Calculated properties

Compound & Space group & Case & Method & Remark & Result & expt. \\
\hline
w-aluminum nitride & - & (10-10) facet, slab thickness = 5.4 Å & PBE+rVV10L & - & CBM depth below vacuum 3.27 eV & AlN (P63mc): electron affinity 1.9 eV \\
YScGaAlN4 & P2/m & - & PET-OMAD-S (machine-learned potential) & - & cell volume per atom 11.3 Å³/atom & - \\
K$_{2}$GeAs$_{2}$ & Ibam & Se$_{As}$, 12.5% Se doping & DFT (PBEsol) & - & a-axis lattice constant 6.960 Å; cell length b 13.27 Å; c 6.549 Å; average distance from the dopant site to its 2 nearest neighbors 2.649 Å; volume change per atom 0.180 % & - \\
CdZnGeO4 & Pmma & - & PBE+D3(BJ) & - & enthalpy of formation -1.41 eV/atom & - \\
Ga$_{2}$TeSe & R3m & 2D sheet, number of layers: 4 & PET-MAD-S 1.6+D3(BJ) (machine-learned potential) & - & cleavage energy 0.29 J m⁻² & - \\
ferroelectric LN & R3c & (11-20) facet, slab thickness = 5.1 Å & HSE06@PBE & - & ionization potential 7.51 eV & - \\
TiTaSi$_{4}$ & C2 & - & DFT (PBE) & - & electronic density of states near the Fermi level (within about 0.4 eV) 0.417 states/eV per atom & - \\
sodium niobium oxide & R3c & (11-20) facet, slab thickness = 8.2 Å & DFT (PBE) & - & CBM depth below vacuum 3.80 eV & - \\
dicopper tin trisulfide & Cc & (010) facet, slab thickness = 17.1 Å & PBE+D3(BJ) & - & CBM depth below vacuum 4.87 eV & - \\
NaY$_{2}$ScS$_{4}$ & C2/m & (010) facet, slab thickness = 5.8 Å & DFT (PBE) & - & surface formation energy 0.95 J m⁻² & - \\
Ca9SnGe2O3 & P-3m1 & - & DFT-LDA & doubtful: it includes the strain energy of another functional's geometry & enthalpy of formation -1.89 eV/atom & - \\
cassiterite (stannic oxide) & - & (100) facet, slab thickness = 14.5 Å & rigid-ion Morse (force field) & - & surface formation energy 2.20 J m⁻² & - \\
Ni$_{2}$GeSi & P2$_{1}$/m & - & DFT (PBEsol) & - & a-axis lattice constant 5.232 Å; cell length b 3.365 Å; c 5.671 Å; mass density 7.255 g cm⁻³; mean NN distance 2.292 Å; lattice parameter β (conventional cell) 90.12 ° & - \\
NaBiSe2 & Fd-3m & (001) surface, 15.1 Å film & DFT (PBE) & - & CBM depth below vacuum 3.49 eV & - \\
CdSnF$_{6}$ & R-3 & Vac$_{Cd}^{0}$, supercell size: 32 atoms, reference: pure elements & DFT (PBE) & - & energy of formation 9.25 eV & - \\
SnGe$_{4}$Si$_{4}$C$_{3}$ & Cm & - & DFT (PBE) & - & electronic density of states near the Fermi level (within about 0.4 eV) 0.147 states/eV per atom; formation energy referenced to the Cm phases of Ge$_{5}$Si$_{4}$C$_{3}$ and Sn$_{5}$Si$_{4}$C$_{3}$ 35.25 meV per atom & - \\